Compound & Space group & Case & Functional & Remark & Result \\
\hline
monoclinic Sm$_2$Mo$_2$C$_3$ & C2/m & - & r2SCAN+rVV10 & - & energy of formation -0.38 eV/atom \\
MgB4 & Pnma & (210) surface & r2SCAN+rVV10 & about 1.6 eV less on a face of like energy & semilocal electron affinity 3.37 eV; semilocal ionisation energy 3.80 eV \\
Ba3Sb2O8 & R-3m & - & DD-r2SCANH with spin-orbit coupling & - & excess of the least direct gap over the band gap by DD-r2SCANH 0.00 eV \\
orthorhombic TiGeO$_4$ & Cmmm & - & r2SCANh & - & net moment 0.00 μB/atom \\
KAuHg & Pnma & - & DFT (r2SCAN) & - & volume 27.6 Å³/atom \\
orthorhombic HfZr$_3$N$_2$ & Amm2 & neutral $\mathrm{V_{N}}$ & DFT (r2SCAN) & - & change of the net moment by a vacancy 0.00 μB \\
CaLu2O4 & Pnma & - & DFT (r2SCAN) & - & electronic permittivity by r2SCAN 4.00 \\
monoclinic Mn$_2$NbS$_6$ & C2/m & (001)-oriented surface & r2SCAN+rVV10 & - & work function 5.50 eV \\